crystal & symmetry & case & functional & calculated minimum direct band gap [eV] \\
\hline
SnSi4Ge5 & Imm2 & +2% biaxial strain in the (001) plane & HSE06@PBE & 0.846 \\